First-principles data

Calculations on a Na-on-As substitution in As₂Se₃ (No. 12) (at the 4i position with 3 Se nearest neighbours at 2.47 Å on average) with r2SCAN+rVV10 yield a closest sodium–selenium distance, charge state 0 of 2.93 Å, an off-center displacement of Na (charge state 0) of 0.64 Å, a closest sodium–selenium distance, charge state -2 of 2.88 Å and an off-center displacement of Na (charge state -2) of 0.63 Å.
With DFT-HSE06, we obtain for interstitial Na in cristobalite-like GeSe₂ (No. 122) (remark: this charge state isn't settled) a closest sodium–selenium distance, charge state +1 of 2.73 Å, a closest sodium–selenium distance, charge state -1 of 2.71 Å, a closest sodium–selenium distance, charge state -2 of 2.70 Å and a closest sodium–selenium distance, charge state -3 of 2.68 Å.
Calculations on a Na-on-Mo substitution in 2H-MoSe₂ with DD-RSH-CAM (remark: this charge state isn't settled) yield a closest sodium–selenium distance, charge state -3 of 2.66 Å and an off-center displacement of Na (charge state -3) of 0.05 Å.
With DD-RSH-CAM, we obtain for interstitial Na in GeAsSe (No. 52) a closest sodium–selenium distance, charge state +1 of 2.74 Å.